Simulation summary

crystal & space group & system & measured & functional & remark & result \\
\hline
indium titanium fluoride In$_{2}$TiF$_{6}$ & P$\bar{3}$m1 & - & - & PBEsol & without LO-TO splitting & highest-frequency Γ mode without LO–TO splitting 572 cm-1 \\
NpSb & P4/mmm & - & - & r2SCAN & doubtful: it relaxed to a cell whose proportions differ from the given one's by over 8% & magnetic moment per atom 2.17 Bohr magnetons per atom \\
TaFe$_{6}$Zn intermetallic & P4/mmm & - & - & PET-OMat-S (machine-learned potential) & - & elastic modulus C$_{11}$ 154.8 GPa; elastic modulus C$_{12}$ 197.7 GPa; elastic modulus C$_{13}$ 125.2 GPa; elastic modulus C$_{33}$ 202.1 GPa; elastic modulus C$_{44}$ 66.42 GPa \\
Sc$_{6}$Zn$_{6}$SnPb$_{2}$ intermetallic & C2/m & at 3 GPa & - & r2SCAN & - & average DOS within approximately ±0.4 eV of the Fermi level 0.674 states/eV per atom \\
B20 CrSi & - & -1.5% biaxial strain in the (110) plane & - & PBEsol & doubtful: the average over energy may be far from the value at the Fermi level itself, and can even change the other way & average DOS within approximately ±0.2 eV of the Fermi level 1.028 states/eV per atom \\
Co4Ni4N & I4/mmm & +3.6% uniaxial strain along [001], other dimensions held & - & PBEsol & - & magnetic moment per atom 0.87 Bohr magnetons per atom \\
Zn$_{3}$BeN$_{2}$O & P4/mmm & - & - & HISS & - & incompressibility 166 GPa \\
lanthanum samarium nitride LaSm$_{3}$N$_{4}$ & Pm$\bar{3}$m & -1.2% uniaxial strain along [110] & - & PBEsol & - & volume 16.0 Å³ per atom \\
Nb3MoC4 & I4/mmm & on the lattice of Zr3MoC4 & - & r2SCAN & - & incompressibility 197 GPa \\
indium aluminum nitride In$_{2}$Al$_{3}$N$_{5}$ & R3m & - & - & MACE-MPA-0 (machine-learned potential) & - & volume 12.6 Å³ per atom \\
LiPt2 & Fd-3m & - & - & PBEsol & - & formation energy -0.37 eV per atom \\
CrMo$_{4}$Ni intermetallic & P3m1 & - & - & r2SCAN & doubtful: the run may have ended in a false, metastable or unconverged electronic or spin state & average DOS within approximately ±0.2 eV of the Fermi level 1.090 states/eV per atom; maximum spin magnetic moment on a single atom 0.001 μ_B \\
Y2PbC & P63/mmc & - & - & HSE06 & - & volume 22.8 Å³ per atom \\
BaGe$_{4}$O$_{9}$ & P321 & +1.6% biaxial strain in the (11-20) plane & - & r2SCAN & - & perpendicular strain ε$_{⊥}$ along the (11$\bar{2}$0) normal -1.328 % \\
beta-HgI$_{2}$ & - & - & HgI2 (phase not stated): electron mass = 0.36 m_e (in the basal plane, polaron mass, at 5 K or lower, cyclotron resonance) & rev-vdW-DF2 & - & average electron effective mass 0.78 m0 \\
Al$_{2}$NP & R3m & - & - & HSE06 & - & formation energy -0.76 eV per atom \\